Simulation summary

According to r²SCAN on r²SCAN+rVV10 geometries, a surface O atom (bonded to H and Si, and to Mg of the adsorbate; 0.5 Å below the adsorbate-free surface's top heavy atom) beside the adsorbed product of the step O-Mg(EtCp)* + O3 → O-Mg(EtCpO3)* (earlier: Mg(EtCp)2 binds at O-H and loses EtCp as EtCpH) on OH-terminated α-cristobalite SiO$_{2}$(101) bearing 4.9 single Si–OH groups per square nanometer (adsorbate coverage of 0.61 per nm²) (remark: the product may have lower forms) has an atoms-in-molecules (AIM) charge on O in the ground state of -1.53 e and a Bader charge of O with the core hole (hole charge included) of -0.89 e.